First-principles data

compound  space group  functional  result
NaSCN·2H2O  P-1  r2SCAN+rVV10 shifted to the HSE06 gap  refractive index n at 31° from [010] (λ = 589 nm) 1.53; refractive index for 589 nm light polarised at an angle of 24° to the a-axis 1.54; RI at 589 nm (34° from the c axis) 1.94
Sr3Ir7Zn2  R-3m  r2SCAN meta-GGA  mean Bader effective charge Q$_B$ of Sr 1.36 e; mean Bader effective charge Q$_B$ of Ir -0.69 e; mean Bader effective charge Q$_B$ of Zn 0.38 e
BaMg$_2$Ag$_2$  I4/mmm  r2SCAN meta-GGA  ρλ along the worst axis 19.9 ×10⁻¹⁶ Ω m²
AgBS$_2$O$_8$  P4/ncc  HSE06 hybrid DFT  calculated minimum direct band gap 5.80 eV; calculated band gap including spin-orbit coupling 5.63 eV; calculated minimum direct band gap with spin-orbit coupling 5.65 eV
Tm$_{15}$S$_{22}$  C2/m  r2SCAN meta-GGA  G 37.1 GPa; elastic modulus 96.8 GPa; Poisson coefficient 0.30; calculated density 6.55 g/cc; bulk modulus B 82.3 GPa; universal anisotropy index A^U 0.31
Y(OH)$_2$Br  P2$_1$/m  r2SCAN+rVV10  convex hull distance ΔE$_{hull}$ 0.0 meV per atom; energy of cohesion 4.93 eV atom⁻¹; calculated density 4.49 g/cc
Cs4U3Si4O17  Cm  r2SCAN+U  saturation magnetic polarisation J$_s$ 0.093 T
Mn$_2$Pd$_6$Sb  C2/m  r2SCAN meta-GGA  Mn-projected spin moment magnitude from a calculation with spin-orbit coupling 4.11 μB